Simulation summary

When vanadium (V, which isn't a vacancy) on Hf's site in HfSiO4 (I41/amd) (charge 0, spin 1/2, about D2d symmetry, nucleus: V with 8 O at 2.05 to 2.17 Å, part of the defect and with the most spin) is calculated with r2SCAN on HSE06 geometries (remark: not checked against measurements), the ⁵¹V quadrupolar coupling constant is -12.2 MHz.
We ran DFT-HSE06 on vanadium at the Mg position in MgO (magnesium oxide) (charge +2, spin 1/2, about D4h symmetry, nucleus: V with 6 O at 1.90 to 1.99 Å, part of the defect and with the most spin) (remark: not checked against measurements) and found that its ⁵¹V quadrupolar coupling constant is -6.47 MHz and its electric field gradient asymmetry parameter is 0.00.